Crystal & Space group & Case & Theory & Remark & Site spin magnetisation (Voronoi-cell integration) [electrons] \\
\hline
monoclinic HfO2 & P21/c & La on Hf's site next to La on Hf's site, charge -1, spin 1/2, about C1 symmetry, nucleus: La with 7 O at 2.24 to 2.44 Å, part of the defect, 4.36 Å from the atom with the most spin & PBEsol on HSE06 geometries & this charge is never the stable one & 0.003 \\
4H-carborundum & P63mc, hexagonal & boron substitutional on silicon paired with a scandium substitutional on silicon, 4H polytype, charge -1, spin 1/2, on the hexagonal site of Si and the quasi-cubic site of Si, about Cs symmetry, nucleus: Sc with 5 C at 2.09 to 2.81 Å, part of the defect, 2.15 Å from the atom with the most spin & r2SCAN on HSE06 geometries & - & 0.111 \\
hexagonal lanthanum sesquioxide & - & hafnium substitutional on lanthanum paired with a lanthanum vacancy, charge -3, spin 1/2, about C1 symmetry, nucleus: La with 7 O at 2.32 to 2.90 Å, 3.75 Å from the atom with the most spin & DD-PBE0 on HSE06 geometries & not fully relaxed; probably depends on the cell's size & 0.103 \\
c-elemental silicon & - & substitutional bismuth dopant paired with a substitutional tellurium dopant, charge 0, spin 1/2, about C3v symmetry, nucleus: Si with 4 Si at 2.34 to 2.36 Å, 5.74 Å from the atom with the most spin, mean of 3 alike & PBEsol on HSE06 geometries & probably depends on the cell's size & 0.005 \\